| Crystal | Space group | Theory | Remark | Result |
|---|---|---|---|---|
| Zr5Fe | C2/m | r²SCAN | - | elastic constant C46 -13.2 GPa |
| B3 Ca1 Cr1 O7 | Cmme | r2SCAN+U | - | elastic constant C11 338 GPa; elastic constant C12 115 GPa; elastic constant C13 76.1 GPa; elastic constant C22 453 GPa; elastic constant C23 93.7 GPa; elastic constant C33 398 GPa |
| B1 Bi1 Ca1 S4 | C2/m | r2SCAN+rVV10 | elastically unstable | elastic constant C44 0.6 GPa; elastic constant C55 18.5 GPa; elastic constant C66 2.7 GPa; elastic constant C15 -8.9 GPa; elastic constant C25 -1.0 GPa; elastic constant C35 11.5 GPa |
| B3 Cs1 H8 | Cmcm | r²SCAN | - | elastic constant C44 2.4 GPa; elastic constant C55 3.6 GPa; elastic constant C66 5.8 GPa |
| Bi2 Eu1 S4 | Pnma | r²SCAN | - | elastic constant C44 35.5 GPa; elastic constant C55 23.0 GPa; elastic constant C66 29.7 GPa |
| I1 Lu1 Se1 | Pmmn | r2SCAN+rVV10 | - | elastic constant C44 12.8 GPa; elastic constant C55 13.7 GPa; elastic constant C66 23.1 GPa |
| Ba7In2Se6F8 | C2/m | r²SCAN | - | elastic constant C46 -5.9 GPa |
| Mo2 Nb1 Si6 | C222 | r²SCAN | - | elastic constant C11 405 GPa; elastic constant C12 72.4 GPa; elastic constant C13 111 GPa; elastic constant C22 427 GPa; elastic constant C23 102 GPa; elastic constant C33 472 GPa |
| Ag2 Mn3 O12 V3 | C2/c | r2SCAN+U | - | elastic constant C46 -1.6 GPa |
| Fe2 O5 Ti1 | C2/c | r2SCAN+U | - | elastic constant C46 7.0 GPa |
| Cu2 Li1 P2 Yb1 | P-3m1 | r²SCAN | - | elastic constant C11 218 GPa; elastic constant C12 60.0 GPa; elastic constant C13 42.5 GPa; elastic constant C33 132 GPa; elastic constant C44 49.9 GPa; elastic constant C14 -25.0 GPa |
| Ir9 Ni1 W2 | P4/mmm | r²SCAN | - | elastic constant C11 572 GPa; elastic constant C12 237 GPa; elastic constant C13 239 GPa; elastic constant C33 558 GPa; elastic constant C44 237 GPa; elastic constant C66 272 GPa |
| Al1 Pt2 Y6 | Immm | r²SCAN | - | elastic constant C44 27.9 GPa; elastic constant C55 26.3 GPa; elastic constant C66 29.9 GPa |
| La1 O12 Sr3 V4 | I4/m | r2SCAN+U | - | elastic constant C16 3.6 GPa |
| Nd2 Ni12 P7 | P-6 | r²SCAN | - | elastic constant C11 295 GPa; elastic constant C12 135 GPa; elastic constant C13 115 GPa; elastic constant C33 269 GPa; elastic constant C44 73.0 GPa |
| Au2 Mg8 Rh1 | C2/m | r²SCAN | - | elastic constant C11 93.9 GPa; elastic constant C12 36.2 GPa; elastic constant C13 39.9 GPa; elastic constant C22 120 GPa; elastic constant C23 52.5 GPa; elastic constant C33 106 GPa |
| Al1 C1 Cr1 V1 | P-3m1 | r²SCAN | - | elastic constant C11 338 GPa; elastic constant C12 80.6 GPa; elastic constant C13 76.0 GPa; elastic constant C33 316 GPa; elastic constant C44 135 GPa; elastic constant C14 -7.1 GPa |
| Cu2 La3 Ni4 | C2/m | r²SCAN | - | elastic constant C11 121 GPa; elastic constant C12 64.4 GPa; elastic constant C13 65.5 GPa; elastic constant C22 144 GPa; elastic constant C23 70.5 GPa; elastic constant C33 116 GPa |
| MgZr3As4 | Cmmm | r²SCAN | - | elastic constant C11 182 GPa; elastic constant C12 44.8 GPa; elastic constant C13 94.3 GPa; elastic constant C22 238 GPa; elastic constant C23 36.5 GPa; elastic constant C33 191 GPa |
| kröhnkite (Na2Cu(SO4)2·2H2O) | - | r²SCAN | - | elastic constant C44 23.8 GPa; elastic constant C55 29.7 GPa; elastic constant C66 20.3 GPa; elastic constant C15 1.6 GPa; elastic constant C25 3.1 GPa; elastic constant C35 8.3 GPa |
| C6H15BaO13P3 | P-1 | r2SCAN+rVV10 | - | elastic constant C11 39.4 GPa; elastic constant C12 24.3 GPa; elastic constant C13 18.8 GPa; elastic constant C22 61.9 GPa; elastic constant C23 25.5 GPa; elastic constant C33 37.9 GPa |
| Au1 La1 O1 | P4/nmm | r²SCAN | - | elastic constant C11 126 GPa; elastic constant C12 52.7 GPa; elastic constant C13 61.1 GPa; elastic constant C33 114 GPa; elastic constant C44 3.1 GPa; elastic constant C66 49.1 GPa |
| raspite (PbWO4) | - | r²SCAN | - | elastic constant C46 4.3 GPa |
| Ti5AlTe2 | I4/mcm | r²SCAN | - | elastic constant C11 222 GPa; elastic constant C12 102 GPa; elastic constant C13 63.3 GPa; elastic constant C33 209 GPa; elastic constant C44 49.4 GPa; elastic constant C66 71.1 GPa |